formula, symmetry, system, theory, remark, result
an O vacancy near the interface of amorphous Al2O3 on amorphous SiO2, -, "2.1 Å into the amorphous Al2O3 from interface 2, at a site bonded to 3 Al", HSE06 hybrid DFT, one site in one model; a metastable level; the glass itself may hold the carrier; this method missed its lab check; includes rebonding, optical (vertical) transition level ε_opt(-1→0) with respect to the valence band maximum of amorphous Al2O3 3.24 eV; lattice relaxation energy following the vertical -1 → 0 transition 1.93 eV; ΔQ = (Σ mi ΔR_i²)^½ between charge states 0 and -1 8.0 amu^½ Å
La-substituted polar orthorhombic ZrO2 with La on 6.25% of cation sites and 1.56% of the O sites vacant to compensate it, -, "film orientation (111), 0% biaxial strain, Zr30La2O63 simulation cell, one quasi-random structure", r2SCAN+rVV10, -, "mean La charge state from Bader partitioning, positive for electron loss 2.14 e; mean Zr charge state from Bader partitioning, positive for electron loss 2.68 e; mean O charge state from Bader partitioning, positive for electron loss -1.35 e"
"substrate-free Hf0.5Zr0.5O2 film with a thickness of 12 cation layers, cut parallel to the (011) plane of the polar Pca21 crystal", -, "polar axis along c, alternating Hf and Zr planes, 1 OH⁻ adsorbed on the positive surface and 1 H⁺ on the negative surface per 37 Å² cell", r2SCAN+rVV10, not checked against measurements, "layer-averaged cation Bader charge (cation layer 1, numbered from the positive face of the polarisation) 2.62 e; layer-averaged cation Bader charge (cation layer 2, numbered from the positive face of the polarisation) 2.65 e; layer-averaged cation Bader charge (cation layer 3, numbered from the positive face of the polarisation) 2.66 e; layer-averaged cation Bader charge (cation layer 4, numbered from the positive face of the polarisation) 2.67 e; layer-averaged cation Bader charge (cation layer 5, numbered from the positive face of the polarisation) 2.67 e; layer-averaged cation Bader charge (cation layer 6, numbered from the positive face of the polarisation) 2.67 e"
beta-Ga2O3, C2/m, "Li on Ga's site, in its lowest form at each charge", HSEsol, not checked against measurements, trap level Et − Ev (-/0) 1.29 eV; linear pressure coefficient of ε(0/-1) − E_VBM -8 meV/GPa; ∂(E_CBM − ε(0/-1))/∂P 52 meV/GPa
"gas-phase ion-pair formation e⁻ + Ru(C4H6)(CO) → Ru(CO)⁻ + 1,3-C4H6⁺ + e⁻", -, ligand: butadiene, B2GP-PLYP-D3(BJ)//ωB97X-D3(BJ), not checked against measurements; spin-contaminated, thermochemical threshold Eth(0 K) 10.57 eV
intermediate in the aqueous cleavage of the Si-O bond of Si(OSi(OH)3)(OH)2-OSi(OH)3 (a cluster model of SiO2) by acid hydrolysis with H3O⁺, -, "3 further explicit waters, etchant at 1 mol/L, associative path; at this point: adduct", ωB97M-V/SMD//B3LYP-D4, -, Wiberg bond index (WBI) for the Si-O bond to the departing group 0.61; IAO net charge q(Si) of the central atom 1.91 e; partial charge on the leaving oxygen from intrinsic atomic orbital analysis -1.03 e
the reaction Ru(EtCp)(dmpd)* → Ru(cyclo[C(CHCH3)CHCHCHCH])(dmpd)* + H* on Ru(0001) precovered with 3.8 NH per nm², -, "1.59 nm² cell, dmpd: 2,4-dimethylpentadienyl", harmonic transition-state theory on rev-vdW-DF2, "this method missed its lab check on clean surfaces' barriers; may be too fast, as any rise to the separated fragments isn't counted", log10(kf/s⁻¹) at 200 °C 8.1; log10(kf/s⁻¹) at 300 °C 9.0; log10(kf/s⁻¹) at 400 °C 9.6
an O vacancy near the interface of amorphous Al2O3 on amorphous InGaZnO4, -, "0.4 Å into the amorphous Al2O3 from interface 2, total charge +1, reaction: H in the O vacancy → the vacancy + H on a nearby anion", HISS + transition-state theory with a kT/h prefactor, one path at one site in one model; not checked against measurements, log10 of the ZPE-corrected forward rate constant in s⁻¹ at 125 °C -6.6; log10 of the ZPE-corrected forward rate constant in s⁻¹ at 400 °C 1.6
gallium nitride GaN, -, "defect pair of the gallium vacancy and an aluminum dopant on a gallium site (V_Ga–Al_Ga), charge -1, spin 1, about C1 symmetry, nucleus: Ga with 4 N at 1.93 to 1.98 Å, 1.93 Å from the atom with the most spin", HSE06 hybrid DFT, the isotropic part lacks core polarization, ⁶⁹Ga isotropic hyperfine coupling -47.8 MHz; dipolar hyperfine coupling T(⁶⁹Ga) (A∥ = A_iso + 2T) 0.40 MHz
"Hf0.5Zr0.5O2:La,Ge (P21/c monoclinic), La on 6.25% and Ge on 3.12% of cation sites, compensating vacancies on 1.56% of O sites", -, "stress-free, Zr15Hf14La2GeO63 SQS supercell, one configuration", r2SCAN+rVV10, -, mean Born effective charge on La atoms 4.31 e; mean Born effective charge on Hf atoms 5.17 e; mean Born effective charge on Zr atoms 5.23 e; mean Born effective charge on Ge atoms 4.44 e; mean Born effective charge on O atoms -2.60 e
"hydroxylated monoclinic ZrO2(-111), with 4.5 bridging OH per nm²", -, "reaction [C4H12NSi]* + Ru(EtCp)2 → EtCp* + [C4H12NSi]Ru(EtCp)* (Ru(EtCp)2 = bis(ethylcyclopentadienyl)ruthenium) at a full inhibitor layer of bis(dimethylamino)dimethylsilane (bound by SiMe2(NMe2)2 + H* → SiC4H12N* + C2H7N; 2.3 per nm²), 1.33 nm² cell, gas at 10 Pa", transition-state theory on optB88-vdW//r2SCAN+rVV10, "not checked against measurements; from a constrained structure, not a true saddle; the final products' energy is unknown; the reference layer relaxed to a lower form; with estimated vibrations", "log10 of the net turnover frequency in s⁻¹ at 150 °C, neglecting competing reactions -60.7; log10 of the net turnover frequency in s⁻¹ at 250 °C, neglecting competing reactions -49.5; log10 of the net turnover frequency in s⁻¹ at 350 °C, neglecting competing reactions -41.8"
Si, -, "defect pair of substitutional arsenic and substitutional arsenic (As_Si–As_Si), charge 0, atom: Si with 3 Si at 2.34 to 2.36 Å and 1 As at 2.40 Å, 2.4 Å from the defect", PBEsol ΔSCF on r2SCAN geometries, such values missed their lab check; one k-point can split like atoms by about 0.3 eV; the frozen core may make Si's shifts 10 to 20% too large, Si 2p binding energy shift with respect to the pristine bulk 0.21 eV
gas-phase fragmentation of the rearranged V(SiH3)Cl3⁺ cation to Cl⁺ and neutral V(SiH3)Cl2, -, -, ωB97M-V//ωB97X-D3(BJ), not checked against measurements, reaction energy for dissociation at 0 K 8.92 eV
a-InGaZnO (In:Ga:Zn = 1:1:4), -, "O atom (bonded to 1 In, 1 Ga and 2 Zn at 1.81 to 2.44 Å), pristine structure from quench run 3", r2SCAN meta-GGA, such values missed their lab check; a learned potential made the glass, ¹⁷O NMR quadrupolar coupling parameter C_Q 3.75 MHz; electric field gradient asymmetry parameter 0.50
a-InGaZnO (In:Ga:Zn = 1:2:1), -, "Ga atom (neighbours O at 1.82, 1.83 and 1.84 Å; nearest metal Zn at 2.79 Å; 1.87 Å from the defect) with the most spin in its sphere at an O vacancy (charge +1; the missing O was bonded to 1 In, 2 Ga and 1 Zn; nearest metals Ga at 1.9 Å, Zn at 2.0 Å, In at 2.3 Å, Ga at 2.5 Å and Ga at 3.1 Å)", HSE06 on r2SCAN geometries, not checked against measurements; a learned potential made the glass; this method's Ga and In couplings were 30 to 70% too small in two measured radicals; the isotropic part lacks core polarization; this form is never the stable one in HSE06, ⁶⁹Ga Fermi-contact hyperfine constant 757 MHz; smallest-magnitude ⁶⁹Ga A-tensor principal value 709 MHz; ⁶⁹Ga hyperfine coupling Ayy (intermediate-magnitude principal value) 710 MHz; principal ⁶⁹Ga hyperfine coupling constant of largest magnitude 852 MHz
one Cu atom on a free-standing octahedral (1T) HfSe2 monolayer missing one Se atom from the upper face and a nearest Se atom from the lower face, -, "adatom binding site, substrate supercell of 46 atoms", r2SCAN+rVV10, -, "absolute HOMO level on the vacuum scale, atom side -4.89 eV; LUMO energy relative to the vacuum level on the atom's side -4.79 eV"
an isolated pair of neutral V and Tc atoms, -, "lowest electronic state found, relative to the separate atoms", scalar-relativistic Hartree-Fock, not checked against measurements, interatomic potential energy U(r) at r = 0.6 Å 941.5 eV; interatomic potential energy U(r) at r = 0.7 Å 531.0 eV; interatomic potential energy U(r) at r = 0.8 Å 296.9 eV; interatomic potential energy U(r) at r = 0.9 Å 171.0 eV; interatomic potential energy U(r) at r = 1 Å 101.4 eV; interatomic potential energy U(r) at r = 1.1 Å 61.06 eV
amorphous oxide of In and Ga in the atomic ratio 2:1, -, "O atom (bonded to 3 In; to 2 In and 1 Ga without the defect; 2.82 Å from the defect) at interstitial H (charge -1; as a hydroxyl; nearest metals Ga at 2.4 Å, In at 2.7 Å, In at 2.8 Å, In at 2.8 Å and In at 3.2 Å)", HSE06 on r2SCAN geometries, "such values missed their lab check; a learned potential made the glass; it may ionize in a larger cell; metals trap two of the electrons, and in HSE06 such forms are almost never as stable as charge +1", ¹⁷O NMR quadrupolar coupling parameter C_Q 6.32 MHz
pristine (110) surface of NiAl, -, "reaction MoO2Cl2 → MoO2Cl* + Cl*, 0.92 nm² surface unit cell, gas-phase pressure of 10 Pa", transition-state theory on optB88-vdW//r2SCAN+rVV10, r2SCAN+rVV10 missed its lab check on sticking probabilities; a higher saddle may lie on the way, "lg(k_rev/s⁻¹), T = 250 °C 11.6"
β-Si3N4, P63/m, "Sb on N's site, on the N site with 3 Si neighbours at a mean 1.74 Å, net spin 1 μB at charge +3 and 0 μB at charge +2, in a metastable form at charge +2", r2SCAN meta-GGA, it has rearranged away from the named sites; this method missed its lab check, trap level Et − Ev (2+/3+) 0.02 eV; trap depth Ec − Et (2+/3+) 4.97 eV
sinoite (Si2N2O), -, "defect pair of hydrogen at an interstitial site and hydrogen at an interstitial site (H_i–H_i), charge +1, spin 1/2, about C1 symmetry, nucleus: O with 2 Si at 1.62 to 1.63 Å, 2.22 Å from the atom with the most spin", DD-PBE0 on HSE06 geometries, this charge is never the stable one, ¹⁷O hyperfine coupling (Axx + Ayy + Azz)/3 -29.0 MHz; anisotropic ¹⁷O hyperfine coupling constant b (A∥ = a + 2b) -7.18 MHz; oxygen-17 quadrupole coupling constant (QCC) -5.33 MHz; integrated spin magnetization in the atom's Voronoi volume 0.038 electrons
the product complex of the gas-phase reaction Al(CH3)3 + Si(OH)(OSiH3)3 → Al(CH3)2(OH) + Si(CH3)(OSiH3)3, -, singlet; second reactant: a molecular model of a lone silanol; surface modeled: silica, r2SCAN-D4//ωB97X-D3(BJ), not checked against measurements, ΔH(298 K) relative to separated reactants -122.1 kJ mol⁻¹
TaSi2, P6222, off-center O on Si's site, DFT (PBEsol), not checked against measurements, ΔEf relative to the most stable O site (Ta-rich limit set by E_f = 0 for a native defect) 0.00 eV; ΔEf relative to the most stable O site (Si-rich limit set by E_f = 0 for a native defect) 3.14 eV; ΔEf relative to the most stable O site (midpoint chemical potentials) 0.35 eV
the gas-phase dissociative ionization e⁻ + TaF2Cl2 → TaFCl2 + F⁺ + 2 e⁻, -, -, ωB97M-V//ωB97X-D3(BJ), not checked against measurements; a ground state's spin is unsure; spin-contaminated, thermochemical threshold Eth(0 K) 23.20 eV